First-principles data

formula	case	functional	remark	result
single Mo adatom on Mo(110) with 25% of the surface-layer atoms replaced by Ir	-	transition-state theory on r2SCAN+rVV10	not checked against measurements; the added element's arrangement is assumed; the prefactor is assumed, and may be tenfold off	single-path rate of place exchange between adatom and surface atom at 25 °C 2e-18 s⁻¹; single-path rate of place exchange between adatom and surface atom at 100 °C 2.3e-12 s⁻¹; single-path rate of place exchange between adatom and surface atom at 250 °C 2e-05 s⁻¹; single-path rate of place exchange between adatom and surface atom at 400 °C 0.13 s⁻¹
an isolated pair of neutral Li atoms	lowest electronic state found, head-on collision, by centre-of-mass energy	scalar-relativistic PBE0	not checked against measurements	minimum internuclear distance at a collision energy of 1 eV 1.657 Å; minimum internuclear distance at a collision energy of 3 eV 1.320 Å; minimum internuclear distance at a collision energy of 10 eV 0.855 Å; minimum internuclear distance at a collision energy of 30 eV 0.594 Å; minimum internuclear distance at a collision energy of 100 eV 0.3658 Å; minimum internuclear distance at a collision energy of 300 eV 0.1962 Å
the reaction Ti(N(CH3)2)2(NH2)(Cp)* → Ti(N(CH3)2)(NH2)(Cp)* + N(CH3)2* on N/Ti-terminated TiN(100)	-	harmonic transition-state theory on r2SCAN+rVV10//rev-vdW-DF2	the same calculation in rev-vdW-DF2 missed its lab check on barriers; the barrier may be too low, as DFT didn't follow the whole path	log10(kf/s⁻¹) at 200 °C 8.0; log10(kf/s⁻¹) at 300 °C 8.8; log10(kf/s⁻¹) at 400 °C 9.4; log10 of the reverse rate constant in s⁻¹ at 300 °C, per site at unit coverages 2.2
interstitial Al in porous organosilicate glass (SiCOH) (methyl:Si ratio 2:3)	charge +1, mean over cells	HSE06 on r2SCAN geometries	not checked against measurements; the glass is a bond-switching model	barrier to diffuse 10 Å from its lowest-energy site 3.77 eV